Calculated properties

formula; case; method; remark; nuclear quadrupole coupling constant C_Q of ¹⁷O [MHz]
low-density amorphous InGaZnO₄ (4.75 g/cm³); O atom (bonded to 2 In and 1 Zn at 1.91 to 2.07 Å), non-defective cell, melt-quench realization 4; HSE06 on r2SCAN geometries; "such values missed their lab check; a learned potential made the glass; the sign means little, as η is near 1"; 5.92
amorphous In-Zn oxide (In:Zn = 1:1); "O atom (bonded to 2 In and 2 Zn; 2.78 Å from the defect) at interstitial H (charge +1; as a hydroxyl; nearest metals Zn at 2.3 Å, Zn at 2.5 Å, In at 2.7 Å, Zn at 2.7 Å and In at 2.9 Å)"; HSE06 on r2SCAN geometries; "such values missed their lab check; a learned potential made the glass; includes a lasting rearrangement of the glass"; -1.72